First-principles data

## S2Ta (R3m, #160), at 6 GPa
r2SCAN+rVV10 results
DOS near EF (about ±0.2 eV): 0.710 states/eV per atom
average band velocity magnitude at EF: 2.946 10⁵ m/s

## Ti2ZnZr2 (Cmmm, #65), on the lattice of Zr2Ti2Ag
DFT-PBEsol results
DOS near EF (about ±0.2 eV): 1.206 states/eV per atom
VRH shear modulus G: 33.67 GPa
VRH Young's modulus: 90.42 GPa
VRH Poisson's ratio: 0.343
polycrystalline longitudinal sound velocity: 4.818 km s⁻¹
vt (polycrystal): 2.358 km s⁻¹

## YRu (Pm-3m)
DFT-PBEsol results
DOS near EF (about ±0.2 eV): 0.894 states/eV per atom
average band velocity magnitude at EF: 5.428 10⁵ m/s
VRH shear modulus G: 50.59 GPa
VRH Young's modulus: 133.6 GPa
C11: 219.5 GPa
C12: 76.47 GPa

## HfPtSnTe6 (P3m1, #156)
TM results
DOS near EF (about ±0.2 eV): 0.311 states/eV per atom

## Mo6W (I4/mmm, #139)
DFT-PBEsol results
remark: doubtful
DOS near EF (about ±0.2 eV): 0.572 states/eV per atom

## TaW7 (P4/mmm, #123), -1% biaxial strain in the (100) plane
N12 results
DOS near EF (about ±0.2 eV): 0.357 states/eV per atom
E_strained − E_unstrained: 5.805 meV atom⁻¹
mean biaxial stress (tension positive): -5.435 GPa

## GeNi3Pd2Si3 (Amm2, #38), +1.2% shear strain between [010] and [100]
DFT (r2SCAN) results
remark: doubtful
DOS near EF (about ±0.2 eV): 0.322 states/eV per atom

## CoPdAs (P4/nmm), on the lattice of CoCuAs
DFT-PBEsol results
DOS near EF (about ±0.2 eV): 0.268 states/eV per atom